Simulation summary

Si-terminated IrSi(011) slab (axes b < a < c) carrying adsorbed CH3CHC by r²SCAN+rVV10//rev-vdW-DF2 (remark: the same calculation in rev-vdW-DF2 missed its lab check) → ΔE_form (ref. CH4(g) and H2(g)) 3.25 eV
a-SiOₓ (x = 1.5, Si44O66 model), reaction Si-O + HF → Si-F + H-O of one molecule with one Si-O bond, typical-bond average, N = 3 by r²SCAN on r²SCAN+rVV10 geometries (remark: the same calculation in r2SCAN+rVV10 missed its lab check on reaction energies; the glass is a bond-switching model) → product-state energy with the free molecule plus empty glass as the zero of energy (negative = more stable) 0.38 eV
Ge(OMe)4 adsorbed on hydroxylated α-Al2O3(0001), with 15.3 bridging OH per nm², molecular adsorbate, areal density 0.73 nm⁻² by r²SCAN+rVV10 → adsorption-induced deformation energy of the surface 0.09 eV, adsorbate distortion energy 0.13 eV, interaction energy of the deformed adsorbate and surface -1.23 eV, nonlocal dispersion contribution to the adsorption energy -0.50 eV
isolated system of one neutral boron atom and one neutral bismuth atom, spin treatment: unrestricted, state: lowest found by scalar-relativistic r²SCAN → net number of unpaired electrons at 0.25 Å 0.00, net number of unpaired electrons at 0.3 Å 0.00, net number of unpaired electrons at 0.35 Å 0.00, net number of unpaired electrons at 0.4 Å 0.00, net number of unpaired electrons at 0.45 Å 0.00, net number of unpaired electrons at 0.5 Å 0.00